DFT results

- bare NiSi(010), in the setting Pnma, whose b is the shortest axis, recoil ejection of Si from the surface, kick along the outward normal to the Si atom, which has 4 Si-Ni and 1 Si-Si bonds to the surface and lies 0.01 Å below the highest atom, 1.13 nm² cell at 0 K, one trajectory after a recoil of 7.208 eV: r²SCAN molecular dynamics maximum force opposing ejection of the Si atom 2.67 eV/Å, upward shift of the silicon atom where the force is largest 1.70 Å, polar ejection angle θ as the Si clears the surface 62 deg, parallel kinetic energy E_∥ of Si on clearing the surface 0.56 eV, kinetic energy E_k of the slab as the silicon atom comes free of the surface 0.33 eV, displacement of the most displaced slab atom as the silicon atom clears the surface 0.61 Å